reaction MoCp(CO)* → Mo(Cp)* + CO* on Mo(110) | harmonic transition-state theory on RPBE//rev-vdW-DF2 | log10 of the backward rate constant in s⁻¹ (300 °C, per site at unit coverages): 12.7
*MoO2(NH)Cl → *MoO2Cl + *NH on β-Mo2N(001) (Mo/N-terminated) | harmonic transition-state theory on rev-vdW-DF2 (remark: this method missed its lab check on barriers) | log10 of the backward rate constant in s⁻¹ (300 °C, per site at unit coverages): 4.0
the reaction Ru(EtCp)(dmpd)* + O* → Ru(cyclo[C(CHCH3)CHCHCHCH])(dmpd)* + OH* on Ru(0001), dmpd: 2,4-dimethylpentadienyl | harmonic transition-state theory on rev-vdW-DF2 (remark: this method missed its lab check on barriers; no saddle, and the path may rise further) | log10 of the backward rate constant in s⁻¹ (300 °C, per site at unit coverages): -16.6
TiCl3(a) → TiCl2(a) + Cl(a) on Si-terminated C54-TiSi2(111) with 13.2 atoms/nm² of predeposited Si, 1.36 nm² cell | harmonic transition-state theory on RPBE//rev-vdW-DF2 (remark: the surface itself rearranges; an adsorbed state may be short-lived; the search may have missed a lower arrangement of the layer) | log10 of the backward rate constant in s⁻¹ (300 °C, per site at unit coverages): 1.4
reaction RhCl(PF3)2* + Al* → Rh(PF3)2* + AlCl* on the Rh(211) surface | harmonic transition-state theory on rev-vdW-DF2 (remark: this method missed its lab check on barriers; the barrier may be far too high, as the path may not begin at the reactant's lowest pose; only an estimate, as no saddle converged) | log10 of the backward rate constant in s⁻¹ (300 °C, per site at unit coverages): 4.5
hexagonal MoSi2(10-11) surface reaction Si3H8(ad) + Cl(ad) → SiH3SiH2SiH2(ad) + HCl(ad) (Si termination) | harmonic transition-state theory on rev-vdW-DF2 (remark: this method missed its lab check on barriers; a bond is so stretched that an adsorbate may be little more than its pieces; a lower path, on which other bonds change too, may exist) | log10 of the backward rate constant in s⁻¹ (300 °C, per site at unit coverages): 0.4
loss of one H atom from adsorbed SiHI2 to the Ni/Si-terminated NiSi(111) surface, leaving SiI2* and H* | harmonic transition-state theory on r²SCAN+rVV10//rev-vdW-DF2 (remark: the same calculation in rev-vdW-DF2 missed its lab check on barriers; the surface itself rearranges; a bond is so stretched that an adsorbate may be little more than its pieces; no saddle, as the path falls straight to the products) | log10 of the backward rate constant in s⁻¹ (300 °C, per site at unit coverages): 4.5